Computed values

| crystal | space group | case | functional | remark | result |
|---|---|---|---|---|---|
| ytterbium copper antimonide (YbCuSb) | Cmc2$_{1}$, orthorhombic | Sn on the Sb site, 1 in every 8 substituted | r²SCAN | doubtful: it includes the strain energy of another functional's geometry | substitution energy 0.73 eV |
| francium cadmium chloride (FrCdCl$_{3}$) | Pm$\bar{3}$m, cubic | neutral Cd self-interstitial, pure-element reservoirs, 40-atom supercell | r²SCAN | doubtful | defect formation energy 3.44 eV |